First-principles data

DFT (PBEsol) gives CuAu-type NiPt a smallest principal value of the phonon-limited resistivity tensor at 300 K of 4.18 μΩ-cm, an average phonon-limited current spin polarization of 56 %, a magnitude of the mean phonon-limited current spin polarization of 56 % and a largest phonon-limited transport spin polarisation along any direction of 58 %.
DFT (r2SCAN) gives Hf2O (Pnnm) a smallest principal value of the phonon-limited resistivity tensor at 300 K of 20.70 μΩ-cm.